Calculated properties

According to r2SCAN meta-GGA, the (013) facet of Ga2IrNb3O12 [P21/c] has a γ_surf of 1.04 J m-2.

At the r2SCAN meta-GGA level, TaNbO2 [R-3m] shows a cell volume per atom of 12.5 Å³ per atom.

At the isotropic Eliashberg theory in r²SCAN level, Cu5HgSn2Te4Se4 [P2] shows a r2SCAN-based critical temperature within the isotropic Migdal–Eliashberg formalism of 0.0 K.

At the r²SCAN's bands fitted to HSE06's (with spin-orbit coupling) level, CdGe7Te8 [R3m] (temperature: 600, bands: hse06, carriers: holes, doping: 19) shows a band gap used in the calculation (HSE06 with spin-orbit coupling) of 0.60 eV.

According to linear response in r²SCAN, cubic antiperovskite Ni3ZnN (spin-orbit: if heavy) has an EPC constant λ of 0.99.

At the r²SCAN+rVV10 level, Ag2O3 [Fdd2] shows a K0 of 106 GPa.

At the derived from AMSET without the carriers' screening of phonons (r²SCAN's bands fitted to HSE06's, with spin-orbit coupling), and from the phonons' Boltzmann equation (r²SCAN) level, Ag2InGaTe2Se2 [C2] (temperature: 300) shows a dimensionless figure of merit at 900 K, optimized over hole concentration, with the phonon thermal conductivity scaled from 300 K of 2.20.

At the r2SCAN meta-GGA level, MnCrNbO6 [P42nm] shows a ρ_calc of 5.31 g/cc, an energy above the convex hull of competing phases of 12 meV per atom and a cohesion energy of 5.82 eV per atom.

At the r²SCAN, from the Fermi surface level, MgPd2Sn [Fm-3m] shows an average Drude plasma frequency of 7.56 eV.

According to r²SCAN with the gap of HSE06, with independent particles, AgCu2PSe4 [I-42m] has a largest principal refractive index at 1550 nm of 3.09.

At the r²SCAN+U level, Ag2NiO3 [C2/m] shows an E_f of -0.54 eV per atom.

At the Boltzmann equation in r²SCAN+rVV10 level, Pt7I8Br6 [Cmce] (temperature: 300) shows a mean relative phonon linewidth at 300 K (BTE, r2SCAN) of 2.34 % and a ratio of coherence conductivity κc to total lattice thermal conductivity κL at 300 K (BTE with the r2SCAN functional) of 10.39 %.